Calculated properties

* NiSi2 on Si, type B, Pt first, 1/3 Al in plane 2, doped to 3 × 10²⁰ cm⁻³: DFT (PBEsol) W_sep 2.30 J/m^2, energy depth of EF within the slab's own electronic bands 0.011 eV
* WC-type ZrTe: r2SCAN+rVV10 formation energy -1.07 eV per atom
* ordered Sn0.5Ge0.5O2 [P2/c, monoclinic]: r2SCAN meta-GGA hydrogenic donor binding energy 21.95 meV, orbit radius of a donor electron in the hydrogenic model 25.5 Å, total (electronic + ionic) dielectric constant ε0 for screening of a point charge 12.8
* MoSe2 [P-62c, hexagonal]: optB86b-vdW volume 21.4 A^3/atom
* KIn3Cl4(101) surface [P21/m, monoclinic]: r2SCAN+rVV10 E_surf 0.31 J/m^2
* NbAs2 [C2/m, monoclinic]: r2SCAN meta-GGA ρ 7.38 g/cc, decomposition energy ΔEd (compound minus competing phases) -80 meV per atom, crystal binding energy relative to isolated atoms 4.67 eV per atom, electronic DOS g(EF) 0.07 per eV per atom; vs measured: density 7.41 g/cm³ (monoclinic)
* wolframite-type GaTaO4, neutral O vacancy (V_{O}), O-rich: r2SCAN meta-GGA E_f 5.71 eV
* SrAlSi [P-6m2]: r2SCAN meta-GGA magnetic moment per atom 0.00 μB per atom
* BaAgSF [P4/nmm]: r2SCAN meta-GGA formation energy -2.28 eV per atom
* TaAs2 [C2/m, monoclinic]: r2SCAN+rVV10 ρ 10.25 g/cc, decomposition energy ΔEd (compound minus competing phases) -125 meV per atom, crystal binding energy relative to isolated atoms 5.36 eV per atom, electronic DOS g(EF) 0.07 per eV per atom; vs measured: density 10.34 g/cm³ (NbAs2 type, X-ray density, X-ray diffraction)
* CaAs2O6 [P-31m, trigonal]: r2SCAN meta-GGA hydrogenic donor binding energy 102.37 meV, orbit radius of a donor electron in the hydrogenic model 7.5 Å, total (electronic + ionic) dielectric constant ε0 for screening of a point charge 9.6
* K4Ca(CN2)3 [Im-3m, cubic]: HSE06 hybrid DFT calculated band gap 4.89 eV
* CeRh [Pm-3m, cubic]: DFT (PBE) volume 21.2 A^3/atom
* BaGaGeH [P3m1, trigonal]: r2SCAN meta-GGA calculated band gap 0.57 eV
* SiC: 4H-SiC with 2 N and 1 Si added, structure 159e80: PBEsol ΔE vs. initial structure -0.81 eV
* ordered Cd0.5Zn0.5Se(001) surface [P-4m2, tetragonal]: r2SCAN+rVV10 E_surf 0.19 J/m^2
* LiIr3B4 [P63/m, hexagonal]: r2SCAN meta-GGA volume 10.3 A^3/atom
* HfO2: polar orthorhombic HfO2 with 1 Si, 1 Y and 1 H added, and 2 Hf removed, structure 419d3b: r2SCAN meta-GGA ΔE vs. initial structure 0.05 eV
* HfSiAs [P4/nmm, tetragonal]: r2SCAN meta-GGA formation energy -0.75 eV per atom
* Si: the Si(001) surface with 1 P and 1 H added, structure 7b3979: PBEsol ΔE vs. initial structure -0.52 eV
* HfN/2.1 nm HfO2/0.5 nm SiO2 gate stack with 3 N in the O layer: PBE Vth -0.406 V, log₁₀ of the gate dielectric leakage -0.995 A/cm², effective work function 3.79 eV, W_sep 7.95 J/m^2
* SiHMe2(NMe2), 120 °C: B3LYP-D3(BJ) saddle energies with OrbMol vibrations in transition-state theory and a hole-coating simulation common logarithm of the pressure–time product needed to coat the hole, in Pa·s 4.82, log₁₀(fraction of the slower surface coated) -9.66
* SrBe3O4 [P-62c, hexagonal]: HSE06 hybrid DFT calculated smallest direct gap 5.72 eV
* YRu2 [Fd-3m, cubic]: r2SCAN meta-GGA formation energy -0.29 eV per atom